crystal	symmetry	system	theory	HSE06+D4 adsorption energy of hydrogen [eV]
Pb2ZnTeO6	R-3	(01-12) surface	the study of adsorption in HSE06+D4 (starting from r²SCAN's structures)	-0.02